## amorphous 4:2:3 indium-gallium-zinc oxide, O atom (bonded to 2 In, 1 Ga and 1 Zn; 3.22 Å from the defect) at interstitial H (charge +1; as a hydroxyl; nearest metals Zn at 2.3 Å, Zn at 2.4 Å, In at 2.7 Å, In at 2.8 Å and Ga at 2.9 Å)
LAK on r²SCAN geometries results
remark: such values missed their lab check; a learned potential made the glass; the structure isn't a minimum in HSE06; includes a lasting rearrangement of the glass
¹⁷O quadrupolar coupling constant C_Q: 1.80 MHz

## Hf in place of one Pd atom 4.5 Å below the Pd(111) surface
RPBE on rescaled rev-vdW-DF2 geometries results
remark: the same calculation in rev-vdW-DF2 missed its lab check on pure metals
energy to replace one palladium atom with hafnium using the elemental solids as reservoirs: -4.07 eV

## surface-bound CHOH on silicon-terminated C54-TiSi2(111)
r²SCAN+rVV10//rev-vdW-DF2 results
remark: the same calculation in rev-vdW-DF2 missed its lab check
formation energy taking CH4(g), H2O(g) and H2(g) as reference states: 2.02 eV

## amorphous InGaZnO4 (cooled at 3 K/ps), O atom (neighbours Ga at 1.87 Å (which has 5 O), Zn at 1.91 Å (4 O), In at 2.05 Å (5 O); 2.52 Å from the defect) at interstitial H (charge 0; as H on metal; nearest metals Zn at 1.8 Å, Ga at 2.7 Å, Zn at 2.8 Å, Ga at 3.1 Å and Ga at 3.2 Å)
r2SCAN results
remark: a learned potential made the glass; this form is never the stable one in HSE06
Fermi contact coupling A_iso of ¹⁷O: -27.0 MHz
smallest-magnitude principal value of the ¹⁷O hyperfine tensor: -16.0 MHz
intermediate-magnitude principal component of the oxygen-17 hyperfine interaction: -16.6 MHz
largest-magnitude ¹⁷O A-tensor principal component: -48.3 MHz

## Gd dopant on the Al sublattice at the (10-10)-plane 180° domain wall in wurtzite AlN, IDB*-type inversion domain wall (zigzag), defect in the 0 charge state, areal defect density 1/93 Å⁻²
r²SCAN+rVV10 results
shortest bond distance around Gd at the energetically preferred domain-wall site: 2.17 Å
Gd Bader charge at the energetically favoured wall site: 1.86 e
minimum Gd bond length in the lower-energy domain: 2.17 Å
q_Bader(Gd) in the preferred domain: 1.86 e

## an isolated pair of neutral Co and Te atoms, lowest electronic state found
scalar-relativistic r²SCAN results
energy of the HOMO with the atoms 0.7 Å apart: -5.82 eV
energy of the HOMO with the atoms 0.8 Å apart: -6.07 eV
energy of the HOMO with the atoms 0.9 Å apart: -6.13 eV
energy of the HOMO with the atoms 1 Å apart: -5.59 eV
energy of the HOMO with the atoms 1.1 Å apart: -4.89 eV
energy of the HOMO with the atoms 1.2 Å apart: -4.82 eV

## the reaction CCC* → C2* + C* on Si-terminated Mo5Si3(110)
rev-vdW-DF2 results
remark: the saddle has no imaginary mode on a rigid slab
breaking C–C bond length in the transition state: 2.16 Å
net Bader charge on the adsorbate in the activated complex: -3.44 e
zero-point energy contribution to the forward activation barrier: -0.08 eV

## gaseous IrCl(CO)2, name: dicarbonylchloroiridium
r²SCAN-D4//ωB97X-D3(BJ) results
remark: not checked against measurements
first vertical ionization energy: 9.56 eV
adiabatic ionization energy: 9.44 eV
EA_vert: 1.61 eV
adiabatic EA: 2.15 eV
vertical detachment energy of the anion: 2.64 eV

## aluminum nitride, Ge substituting for N, total magnetic moment 2 μB for q = +3 and 3 μB for q = +2
r2SCAN results
remark: one charge is never the lowest (negative U); a lower electronic state was found; such barriers missed their lab check, and real ones can be far lower
ΔEb for electron capture, q = +3 (classical, from potential energy curves along the configuration coordinate): 2.26 eV
ΔEb for hole capture, q = +2 (classical, from potential energy curves along the configuration coordinate): 0.19 eV

## an N dangling bond (backed by three Ga) near the interface of SiO2 on the polar faces of GaN, 0.8 Å into the GaN from interface 2, the N face, (000-1), of GaN against SiO2, total charge 0, reaction: N• + H2 → N-H + H
LC-ωPBE results
remark: one path at one site in one model; a higher saddle may be missing; not checked against measurements
apparent reaction barrier measured from the isolated neutral dangling bond and gaseous H2: 0.69 eV

## tantalum carbide (Fm-3m), neutral Ta vacancy, with pure tantalum as the reservoir for the removed atom
r2SCAN results
remark: not checked against measurements
E_f: 3.35 eV

## H-covered Si(001)-2×1, strained by +1.5% in its plane, reaction Si3H8(g) + H* → SiH3* + Si2H6(g) (exchange with a surface group; the molecule's Si atom gives one of its own H atoms to the leaving group, and takes the surface's) at a surface Si atom, 2.44 nm² cell
r²SCAN+rVV10 results
remark: not checked against measurements; the saddle covers only part of the step
activation energy with respect to the adsorbed reactant: 1.97 eV
ETS relative to separated reactants: 1.53 eV
reverse activation energy from the adsorbed products: 2.01 eV
overall reaction barrier, maximum energy rise from any state to a subsequent state, including product desorption: 1.97 eV

## bare Ru(0001), reaction SiMe3(NHSiMe3) → C6H18NSi2* + H* (by C-H scission; SiMe3(NHSiMe3) = hexamethyldisilazane), 1.01 nm² cell, gas at 10 Pa
transition-state theory on r²SCAN+rVV10 results
remark: this method missed its lab check on sticking probabilities; assumes that the H is carried off; with estimated vibrations
lg(r_net / s⁻¹) per site, competing pathways excluded, T = 150 °C: 4.3
lg(r_net / s⁻¹) per site, competing pathways excluded, T = 250 °C: 4.2
lg(r_net / s⁻¹) per site, competing pathways excluded, T = 350 °C: 4.0
lg(r_net / s⁻¹) per site, competing pathways excluded, T = 450 °C: 3.4

## the gas-phase reaction [AlMe2(OMe)]2 → 2 AlMe2(OMe)
a collision-limit estimate on ωB97M-V//PBE0-D3(BJ) results
remark: not checked against measurements
common logarithm of an upper bound on the high-pressure-limit rate constant in s⁻¹ at 200 °C: -6.5
common logarithm of an upper bound on the high-pressure-limit rate constant in s⁻¹ at 300 °C: -1.9
common logarithm of an upper bound on the high-pressure-limit rate constant in s⁻¹ at 400 °C: 1.3

## the reaction CoO(iPr-amd)* → CoO* + iPr-amd* on Co(0001), iPr-amd: N,N'-diisopropylacetamidinate
RPBE//rev-vdW-DF2 results
remark: this method puts whole depositions too far uphill
ΔEr (each adsorbed species calculated separately): 0.58 eV

## Σ99 (771)[1-10] symmetric tilt grain boundary in fcc Al
LAK + Landauer transport results
remark: the same calculation in r2SCAN missed its lab check
resistance–area product (RA): 0.262 fΩ m²
average probability of electron reflection: 26.0 %
Landauer conductance per unit area: 0.9916 ×10¹⁵ S/m²

## Sb-for-Si substitution at the Si-terminated CoSi2(111)/N-terminated TaN(0001) (WC-type) CSL interface, solute replacing Si, d = 2.0 Å from the interface plane, solute density 1/0.86 nm⁻², coincidence cell 7:12, twist 10.9°, ε(TaN) = -2.2%, -2.2%
r2SCAN results
remark: not checked against measurements; an idealized interface, with no sites tried inside the TaN; a lower structure may exist; the clean interface may be only metastable
solute segregation energy, referenced to a substitutional site in bulk CoSi2 (negative values favour segregation): -0.42 eV

## amorphous Ga2O3, O atom (bonded to 3 Ga at 1.91 to 1.93 Å), defect-free, quenched sample 4
HSE06 on r²SCAN geometries results
remark: such values missed their lab check; a learned potential made the glass
¹⁷O quadrupolar coupling constant C_Q: 3.75 MHz

## single Mg atom on suspended h-BN monolayer containing one Stone-Wales (5-7-7-5) defect, transition state for permeation through the layer
r²SCAN+rVV10 results
remark: the atom heals the defect
z coordinate relative to the sheet's mid-plane: -3.63 Å
QTAIM charge of Mg: 0.06 e
atomic moment of magnesium by Hirshfeld analysis: 0.00 μ_B
net magnetic moment (spin): 0 μ_B
shortest magnesium–nitrogen distance: 3.65 Å
shortest magnesium–boron distance: 3.84 Å

## cubic BAs (F-43m), Co on B's site, net spin 2 μB at charge 0 and 3 μB at charge -1
HSE06 results
remark: such energies were too low in their lab check
vertical optical emission energy, conduction band to defect, charge 0 before capture: 1.40 eV
vertical optical ionization energy, electron to the conduction band, initial charge state -1: 1.56 eV
Eem for hole capture at q = -1 (vertical, if radiative): 0.27 eV
vertical photoionisation energy for hole release from charge state 0: 0.43 eV

## reaction Ru(Me-amd)2(CO)* → Ru(Me-amd)(CO)* + Me-amd* on Ru/Si-terminated CsCl-type RuSi(110), Me-amd: N,N'-dimethylacetamidinate
r²SCAN+rVV10//rev-vdW-DF2 results
remark: this method puts whole depositions too far uphill
ΔEr (each adsorbed species calculated separately): -0.27 eV

## ordered In0.125Al0.875N (Cm), Si substituting for N, ordered compound, not a random alloy, Wyckoff site 2a, 4 × Al at d_avg = 1.94 Å
DD-RSH-CAM results
remark: an unsure finite-size correction; this method missed its lab check
transition level (5+/+) above Ev: 1.92 eV
transition level (5+/+) below Ec: 3.31 eV

## Ir(111) with one fcc-bound O atom per four top-layer Ir atoms (2×2 periodicity), F atom (bonded to W; one of 4 alike) of intact adsorbed WF6, adsorbed at a surface density of 0.98 × 10¹⁴ per cm²
r²SCAN+rVV10 results
remark: partly dissociated, with a bond stretched by over 18%; a bond of the surface opens
bond distance R(F–W): 1.86 Å
perpendicular height above the outermost heavy atom of the adsorbate-free substrate: 2.7 Å

## Al(EtCp)Cl2 adsorbed on Al/Co-terminated CoAl(110)
RPBE//rev-vdW-DF2 results
remark: the same calculation in rev-vdW-DF2 missed its lab check
adsorption energy (negative values indicate binding): -1.11 eV
formation energy w.r.t. Al(s) + CH4(g) + HCl(g) + H2(g): 4.80 eV